{"compound": "AuCuIn2Sn4", "space_group": "P3m1", "method": "DFT (LDA)", "remark": "doubtful", "density of states within about 0.2 eV of the Fermi level [states/eV per atom]": 0.381}
{"compound": "Pd6FeSb", "space_group": "P4/mmm", "system": "(001) biaxial strain, ε = +3%", "method": "DFT (r2SCAN)", "density of states within about 0.2 eV of the Fermi level [states/eV per atom]": 0.572, "spin polarisation near the Fermi level [%]": -38.06, "largest spin moment on one atom [μB]": 3.577}
{"compound": "RuMnBr6", "space_group": "C2/m", "system": "(010) biaxial strain, ε = -2.4%", "method": "DFT (LDA)", "density of states within about 0.2 eV of the Fermi level [states/eV per atom]": 0.855, "spin polarisation near the Fermi level [%]": -7.48, "largest spin moment on one atom [μB]": 4.019}
{"compound": "Sn2Cd2SeTe3", "space_group": "Cmmm", "method": "DFT (r2SCAN)", "density of states within about 0.2 eV of the Fermi level [states/eV per atom]": 0.203}
{"compound": "ZrHf2O", "space_group": "Cc", "system": "(001) biaxial strain, ε = +1%", "method": "DFT (PBEsol)", "density of states within about 0.2 eV of the Fermi level [states/eV per atom]": 0.359, "energy relative to the unstrained cell [meV/atom]": 2.938, "mean in-plane stress, positive in tension [GPa]": 2.728}
{"compound": "AlInScMg", "space_group": "Pmmm", "method": "SCAN+rVV10", "density of states within about 0.2 eV of the Fermi level [states/eV per atom]": 0.312, "mean Fermi velocity [10⁵ m/s]": 7.576}
{"compound": "NiCoPd2Ge2", "space_group": "P-4m2", "method": "hybrid DFT (HSE06)", "density of states within about 0.2 eV of the Fermi level [states/eV per atom]": 0.257}
{"compound": "Sc6FeAl2", "space_group": "P-62m", "method": "DFT (PBEsol)", "density of states within about 0.2 eV of the Fermi level [states/eV per atom]": 1.254}
{"compound": "Ag6Au2P", "space_group": "Immm", "method": "WC", "density of states within about 0.2 eV of the Fermi level [states/eV per atom]": 0.308}
{"compound": "Ta2Cr3C2N3", "space_group": "P3m1", "method": "SCAN+rVV10", "density of states within about 0.2 eV of the Fermi level [states/eV per atom]": 0.235}
{"compound": "A15 IrTi3", "system": "uniaxial ε_[001] = +2%, ε⊥ = 0", "method": "OFR2", "density of states within about 0.2 eV of the Fermi level [states/eV per atom]": 1.354}
{"compound": "Mn2SnPb3", "space_group": "Fmm2", "system": "+2.4% biaxial strain in the (001) plane, other dimensions held", "method": "rev-vdW-DF2", "density of states within about 0.2 eV of the Fermi level [states/eV per atom]": 0.845, "spin polarisation near the Fermi level [%]": -25.38, "largest spin moment on one atom [μB]": 3.075}
{"compound": "Rh5Hf", "space_group": "Cmmm", "system": "(001) biaxial strain, ε = +1%", "method": "HSE12s", "density of states within about 0.2 eV of the Fermi level [states/eV per atom]": 0.688, "energy relative to the unstrained cell [meV/atom]": 3.585, "mean in-plane stress, positive in tension [GPa]": 3.820}
{"compound": "B20 chromium monogermanide", "space_group": "P213", "system": "under an applied pressure of 3 GPa", "method": "DFT (PBEsol)", "density of states within about 0.2 eV of the Fermi level [states/eV per atom]": 0.989, "spin polarisation near the Fermi level [%]": 24.01, "largest spin moment on one atom [μB]": 0.673}
{"compound": "LaNi", "space_group": "Cmcm", "system": "+2% biaxial strain in the (001) plane", "method": "DFT (r2SCAN)", "density of states within about 0.2 eV of the Fermi level [states/eV per atom]": 0.858, "mean Fermi velocity [10⁵ m/s]": 3.888, "energy relative to the unstrained cell [meV/atom]": 2.564, "mean in-plane stress, positive in tension [GPa]": 0.850}
{"compound": "Ta3Sb4", "space_group": "I4/mmm", "system": "in the Zr3Sb4 lattice", "method": "vdW-DF3-opt1", "density of states within about 0.2 eV of the Fermi level [states/eV per atom]": 0.631}